Calculated properties

Pd3PtAu4 (I4/mmm)
functional: r2SCAN meta-GGA
electric field gradient (EFG) V_zz at platinum nuclei: -6.21 ×10²¹ V/m²
EFG asymmetry parameter η at the Pt site: 0.00
electric field gradient (EFG) V_zz at gold nuclei: 2.11 ×10²¹ V/m²
EFG asymmetry parameter η at the Au site: 0.63
unsigned quadrupole coupling constant (QCC) of Au: 27.9 MHz
Au NQR frequency ν_NQR (highest line): 14.8 MHz

SiO glass (atomic ratio Si:O = 33.3:66.7), holes trapped by the film itself
functional: HSE06 hybrid DFT
remark: this method failed its lab check; a learned potential made the glass; HSE06 spreads holes too much in silica; often metastable
std. dev. of the +2/+1 charge transition level (above VBM, over sites): 0.21 eV

Ta3VMn2 (P4/mmm)
functional: r²SCAN + spin-orbit coupling
local orbital moment on V for spin quantisation along the c axis: -0.066 μ_B
μ_orb of V (spins ∥ [110]): -0.057 μ_B
μ_orb of Mn (spins ∥ [110]): -0.004 μ_B

CaMo2O4 (Pnma)
functional: r2SCAN meta-GGA
paramagnetic Curie temperature θ_p: -941 K

Sr2Au3Zn6 (P-62m)
functional: r2SCAN meta-GGA
electric field gradient (EFG) V_zz at gold nuclei: -19.9 ×10²¹ V/m²
EFG asymmetry parameter η at the Au site: 0.93
unsigned quadrupole coupling constant (QCC) of Au: 264 MHz
Au NQR frequency ν_NQR (highest line): 150 MHz

LiCo6Ge6 (P6/mmm)
functional: r2SCAN meta-GGA
net spin moment: 0.10 μ_B/atom

Li2OsBr6 (P-31m)
functional: r²SCAN+rVV10 shifted to the HSE06 gap
energy at which direct absorption first reaches 10 per micrometre: 2.42 eV

Ni4AuGa (C2/m)
functional: r2SCAN meta-GGA
Curie temperature T_C: 135 K
stiffness constant D in the magnon dispersion E = Dq²: 512 meV Å²
exchange constant A: 4.5 pJ/m

Ni2ZrSi (P63/mmc)
functional: r²SCAN + spin-orbit coupling
local orbital moment on Zr for spin quantisation along the c axis: 0.002 μ_B
zirconium orbital moment m_orb for S ∥ a: 0.002 μ_B

Sr2YCu2CoO7 (Fmmm)
functional: r2SCAN meta-GGA
paramagnetic Curie temperature θ_p: 133 K

Sc6Co5Ni (Cmmm)
functional: r²SCAN + spin-orbit coupling
magnetocrystalline anisotropy K: 0.0004 MJ/m³

Se-As-Sb glass (13 at.% As and 10 at.% Sb, balance Se)
functional: r²SCAN+D3
remark: a learned potential made the glass; the network and its density may be an artifact of the potential
formation energy per atom (ΔE_f): -0.008 eV per atom

CoAu2Zn8 (Immm), 197Au Mössbauer spectrum
functional: r2SCAN meta-GGA
electric quadrupole splitting at the gold nucleus: 1.26 mm/s
electric field gradient (EFG) V_zz at gold nuclei: 11.4 ×10²¹ V/m²
EFG asymmetry parameter η at the Au site: 0.47

V2Te3 (C2/m)
functional: r²SCAN + spin-orbit coupling
magnetocrystalline anisotropy K: 0.99 MJ/m³
magnetocrystalline anisotropy (MCA): 0.40 meV per magnetic atom

CoIr3 (Pmmn)
functional: r²SCAN + spin-orbit coupling
cobalt orbital moment m_orb for S ∥ a: 0.075 μ_B
Co orbital moment for magnetization along the b axis: 0.050 μ_B

Ba3PdAu (C2/m)
functional: r2SCAN meta-GGA
electric field gradient (EFG) V_zz at gold nuclei: -6.21 ×10²¹ V/m²
EFG asymmetry parameter η at the Au site: 0.21

TiNiIr2 (P4/mmm)
functional: r2SCAN meta-GGA
electric field gradient (EFG) V_zz at iridium nuclei: 13.7 ×10²¹ V/m²
EFG asymmetry parameter η at the Ir site: 0.19
unsigned quadrupole coupling constant (QCC) of Ir: 270 MHz
Ir NQR frequency ν_NQR (highest line): 136 MHz

Cs2KZrF6 (R-3)
functional: r²SCAN shifted to the HSE06 gap
energy at which direct absorption first reaches 10 per micrometre: 4.37 eV

Y2MoCrC3 (Cm)
functional: r²SCAN + spin-orbit coupling
local orbital moment on Cr with [1 0 0.19] as the spin quantisation axis: -0.003 μ_B
local orbital moment on Cr with [0.10 0 1] as the spin quantisation axis: 0.000 μ_B

Pb(111)/HfGeO4(001) (scheelite structure)
functional: r²SCAN+rVV10
film–substrate separation: 2.93 angstrom

Cr5Fe (Cmmm)
functional: r²SCAN + spin-orbit coupling
magnetocrystalline anisotropy K: 0.048 MJ/m³
magnetocrystalline anisotropy (MCA): 0.0045 meV per magnetic atom
anisotropy field: 0.38 T
magnetic hardness parameter: 0.79
theoretical (BH)_max: 19 kJ/m³

tetragonal TaAs(001) deposited on face-centered cubic Ag(111)
functional: r²SCAN+rVV10
remark: the work of separation and contact potential missed their lab checks
separation work: 1.24 J/m2
contact potential across the interface: -0.12 eV

NbOF3 (Cmcm)
functional: r²SCAN+rVV10
1D u_rms(Nb) at 0 K: 0.034 angstrom
1D u_rms(O) at 0 K: 0.061 angstrom
1D u_rms(F) at 0 K: 0.068 angstrom

IrSiS (P21/c), 193Ir Mössbauer spectrum
functional: r2SCAN meta-GGA
electric quadrupole splitting at the iridium nucleus: 2.47 mm/s
electric field gradient (EFG) V_zz at iridium nuclei: 15.8 ×10²¹ V/m²
EFG asymmetry parameter η at the Ir site: 0.29

LaPdPtIn (P-3m1)
functional: r2SCAN meta-GGA
electric field gradient (EFG) V_zz at platinum nuclei: 6.01 ×10²¹ V/m²
EFG asymmetry parameter η at the Pt site: 0.00

orthorhombic Ta5B6(010) deposited on cubic ZrN(100)
functional: r²SCAN+rVV10
separation work: 6.16 J/m2
contact potential across the interface: 2.05 eV

BaTiO3 (C2221), Nb_Ti, Wyck. 4a, frac. coords. 0.03 0 0
functional: r²SCAN with HSE06 band edges
remark: further charges may be stable
(+/0) donor level below the conduction band: 0.10 eV

AgMgPO4 (I-4)
functional: r2SCAN meta-GGA
1D u_rms(Ag) at 0 K: 0.049 angstrom
1D u_rms(Mg) at 0 K: 0.053 angstrom
1D u_rms(P) at 0 K: 0.044 angstrom
1D u_rms(O) at 0 K: 0.063 angstrom

Mg8Ni2Ir (C2/m), 193Ir Mössbauer parameters
functional: r2SCAN meta-GGA
electric quadrupole splitting at the iridium nucleus: -1.30 mm/s
electric field gradient (EFG) V_zz at iridium nuclei: -8.17 ×10²¹ V/m²
EFG asymmetry parameter η at the Ir site: 0.47

Ta3Ir on a-SiO2
functional: r2SCAN meta-GGA
remark: a learned potential made the glass
work of separation with slabs frozen at the interface geometry: 2.126 J/m2

Hf3Co2Ni (Cmmm)
functional: r²SCAN + spin-orbit coupling
magnetocrystalline anisotropy K: 0.94 MJ/m³
magnetocrystalline anisotropy (MCA): 0.28 meV per magnetic atom

ThCo2Ge2 (I4/mmm)
functional: r²SCAN + spin-orbit coupling
local orbital moment on Th for spin quantisation along the c axis: -0.011 μ_B
thorium orbital moment m_orb for S ∥ a: -0.021 μ_B